{"formula": "rhombohedral La1 Mo1 Na1 Ni1 O6", "sg": "R3", "xc": "r2SCAN+U", "energy of formation [eV/atom]": -2.36}
{"formula": "orthorhombic lithium iron nitride (Li2FeN2)", "sg": "Ibam", "xc": "DFT (r2SCAN)", "density [g/cm³]": 3.21, "energy above competing phases [meV/atom]": 37, "cohesive energy [eV/atom]": 3.91}
{"formula": "monoclinic potassium gold bromide (KAuBr4)", "sg": "P21/c", "xc": "hybrid DFT (HSE06)", "theoretical band gap [eV]": 2.37}
{"formula": "Tl2ReCl6", "sg": "Fm-3m", "xc": "r2SCAN+rVV10", "energy of formation [eV/atom]": -1.16}
{"formula": "orthorhombic CaO·H2O", "sg": "Pmmn", "xc": "DFT-PBE", "density [g/cm³]": 2.46, "energy above competing phases [meV/atom]": 129, "cohesive energy [eV/atom]": 4.29, "experiment": "Ca(OH)2 (P-3m1): cohesive energy = 2097.9 kJ/mol (298.15 K, enthalpy of atomisation at 298 K); Ca(OH)2 (portlandite, P-3m1): density = 2.23 g/cm³ (given as specific gravity)"}
{"formula": "cubic lanthanum nickel manganese oxide (LaNi3Mn4O12)", "sg": "Im-3", "xc": "DFT (r2SCAN)", "largest atomic moment [μB]": 2.73, "magnetisation [T]": 0.42, "size of the spin polarisation at Fermi level [%]": 100, "lead of parallel spins over the best other order [meV per magnetic atom]": -46}
{"formula": "GaCrS2", "sg": "R3m", "xc": "r2SCAN+rVV10", "energy of formation [eV/atom]": -0.68}
{"formula": "rhombohedral manganese technetium oxide (MnTcO3)", "sg": "R3c", "case": "double counting: following, kelvin: 600", "xc": "PBEsol+DMFT at 600 K, paramagnetic", "paramagnet's gap by DMFT [eV]": 1.5, "paramagnet's largest lasting local moment along one axis by DMFT [μB]": 4.8, "largest instantaneous local moment along one axis by DMFT [μB]": 4.84}